Simulation summary

- Co12 Ho1 Mn16 in I-43m: DFT-PBE formation energy 0.1 eV/atom
- C4 Hf3 Ti3 in P3m1: revPBE (remark: doubtful: it includes the strain energy of another functional's geometry) formation energy -0.7 eV/atom
- Ga1 La1 Se3 in R3c: PET-OMAD-S (machine-learned potential) (remark: doubtful: it relaxed to a cell whose proportions differ from the given one's by over 8%) formation energy -1.1 eV/atom
- Bi1 Se4 Ta1 in C2/c: PET-MAD-S 1.6 (machine-learned potential) (remark: doubtful: it relaxed to a cell whose proportions differ from the given one's by over 8%) formation energy -0.6 eV/atom
- Hf1 Nb3 Si8 in C222: LAK (remark: doubtful: it includes the strain energy of another functional's geometry) formation energy -0.4 eV/atom
- Ba1 O6 Sn1 Sr1 Zr1 in F-43m: rVV10 formation energy -3.0 eV/atom
- CdCTe2 in R3m: rev-vdW-DF2 formation energy 0.8 eV/atom
- RuCoNiSi6 in Imm2: MACE-MPA-0 (machine-learned potential) formation energy -0.4 eV/atom